Calculations on the (11$\bar{2}$0) CaAgF$_3$ surface (R3c) (11.9 Å film) with PBEsol yield a surface energy σ of 0.45 J/m^2.
With PBEsol, we obtain for the (100) surface of AgAl (P4/mmm) (12.8 Å film) a surface energy σ of 1.10 J/m^2.